Computed values

Task: estimate the r2SCAN result for the TED in AlN (aluminum nitride) (No. 186) (Burgers vector 1/3⟨11-20⟩, line along [0001], glide plane (1-100), core structure: 5/7 ring, dipole array with cores 18 Å apart) (remark: the same calculation in HSE06 missed its lab check).
Answer: highest occupied electronic state referenced to the bulk valence band edge (bulk E$_{g}$ = 4.91 eV) 2.70 eV and lowest unoccupied state above the bulk valence band maximum, for a bulk band gap of 4.91 eV 4.63 eV

Q: What does dielectric-dependent r2SCAN hybrid on r2SCAN geometries give for the 30° partial dislocation of Shockley type in AlAs (aluminum arsenide) (No. 216) (Burgers vector 1/6⟨112⟩, line along ⟨110⟩, glide plane (111), core structure: glide set, with its core atoms paired along the line, dipole array with cores 19 Å apart) (remark: the same calculation in HSE06 missed its lab check)?
A: The E$_{HOMO}$ − E$_{VBM}$(bulk) over both dislocation cores, with bulk E$_{g}$ = 2.35 eV is 0.71 eV and the LUMO energy above the bulk valence-band edge, both cores considered, with a bulk bandgap of 2.35 eV is 1.96 eV.